Calculated properties

* Zr2TaSe6 (C2/m, monoclinic), two-dimensional structure, layer count 2: DFT-LDA calculated band gap 0.0 eV
* CaAu2Al (R-3m, rhombohedral), (11-20) slab, 4.5 Å thick: HSE06 hybrid DFT calculated band gap 0.0 eV
* ordered Mg0.4Cd0.6S0.6Se0.4 (Imm2, orthorhombic): vdW-DF-cx calculated band gap 1.3 eV
* Zr3PtNi2Zn3 (P-62m), (10-10) surface, 6.0 Å film: DFT (PBEsol) calculated band gap 0.0 eV